First-principles data

## SrAg2S2 (space group I41/amd), -0.75% uniaxial strain along [100]
SevenNet-0 (machine-learned potential) results
energy relative to the unstrained structure: 0.172 meV atom⁻¹
uniaxial stress (tension positive): -0.304 GPa

## Ti4AlN3 (space group P6_3/mmc), biaxially strained by +3% in the (10-10) plane
r2SCAN results
energy relative to the unstrained structure: 26.82 meV atom⁻¹
avg. in-plane stress (+ = tension): 12.15 GPa

## Zr8C4O (space group P-4m2), biaxially strained by +1.5% in the (001) plane
SevenNet-0 (machine-learned potential) results
energy relative to the unstrained structure: 7.062 meV atom⁻¹
avg. in-plane stress (+ = tension): 4.758 GPa

## CaTcF6 (space group R-3), biaxially strained by -1% in the (0001) plane
PBEsol results
energy relative to the unstrained structure: 0.589 meV atom⁻¹
avg. in-plane stress (+ = tension): -0.402 GPa